crystal  symmetry  case  method  remark  calculated bandgap [eV]  experiment
AlB4NSb4  R3m  at 5 GPa  HSE06 hybrid DFT  -  0.0  -
MgIr2Si2  Pmmn, no. 59  -  MS1  -  0.0  -
Hf3Zr2NbN6  P3m1, no. 156  -  PBEsol+DMFT  -  0.0  -
ZnMn2GeO6  R3  -  DFT (PBEsol)  doubtful: the gap is so narrow that the bands may be crossed or inverted  0.1  -
HfTiMoPd  P4mm  +1.2% biaxial strain in the (001) plane  HSE06 hybrid DFT  -  0.0  -
LiLuRhSb  F-43m, no. 216  cell parameters taken from LiScRhSb  HSE06 hybrid DFT  -  1.1  -
CrB-type LaGa  -  -  HISS  -  0.0  -
CH7In3O  P-1, no. 2  -  DD-r2SCANH  -  3.0  -
2H-YCuO2  -  (0001) biaxial strain, ε = -3%  evGW0@r2SCAN  -  4.1  unstrained YCuO2 (phase not stated): optical gap 3.5 eV
CaOsF6  R-3m, no. 166  -  SCAN+rVV10  -  0.7  -
Co3FeSe4S4  C2/m, no. 12  -  HSE06 hybrid DFT  -  0.0  -
PdTl6  P4/mmm  on the lattice of PdIn6  HSE12s+SOC  -  0.0  -